DFT results

DFT (PBEsol) gives lithium actinium arsenide (Li3AcAs2) (space group P-3m1) an average electron effective mass of 0.25 m0.

HSE06 hybrid DFT predicts that 4H-germanium carbide (space group P63mc) (-1.5% [0001] uniaxial strain) (remark: doubtful: the result may have an error that comes from the set-up or the analysis) has an average electron effective mass of 0.36 m0.

r²SCAN+D3(BJ) predicts that hafnium tin sulfide (HfSn2S6) (space group C2/m) has an average electron effective mass of 0.77 m0.

DFT (PBEsol) gives cesium potassium gold chloride (CsKAu2Cl8) (space group C2) (remark: doubtful) an average electron effective mass of 6.42 m0.

DFT-LDA predicts that AlBiO3 (space group C2/m) has an average electron effective mass of 0.75 m0.

DFT (PBEsol) predicts that indium gallium aluminum antimonide (InGaAl3Sb5) (space group Cm) has an average electron effective mass of 0.05 m0.

TASK predicts that Si2C3 (space group C2/m) (+2% [100] uniaxial strain) has an average electron effective mass of 0.54 m0.

DFT (PBEsol) predicts that half-Heusler TiPtGe (+1.2% [001]/[110] shear strain) (remark: doubtful) has an average electron effective mass of 0.54 m0.

HSE06 hybrid DFT predicts that C2H8CdN2O4Te2 (space group P21/c) (at 8 GPa) (remark: doubtful) has an average electron effective mass of 1.18 m0.

In experiments on unstrained Ne (solid, Fm-3m), the electron mass is 0.5 m_e (from Wannier series of Xe impurity, impurity exciton spectra). rVV10 gives neon (space group Im-3m) (ε_biax = +3% in the (001) plane) an average electron effective mass of 0.75 m0.

r²SCAN+rVV10 predicts that yttrium aluminum tantalum oxide (YAlTa2O8) (space group P2) has an average electron effective mass of 2.17 m0.

DFT-LDA gives C4H6I2N2Zn (space group Cmcm) (external pressure of 8 GPa) an average electron effective mass of 1.05 m0.

WC gives SrCaS2O8 (space group R-3) (+1.6% [0001] uniaxial strain) an average electron effective mass of 0.50 m0.

r²SCAN+D3(BJ) gives C8H6O2 (space group P21/c) (remark: doubtful: two programs disagree under rVV10) an average electron effective mass of 2.68 m0.

r2SCAN meta-GGA predicts that In3P2As (space group I-4m2) has an average electron effective mass of 0.05 m0.

r2SCAN meta-GGA gives Pb2Zn5S7 (space group R3m) an average electron effective mass of 1.05 m0.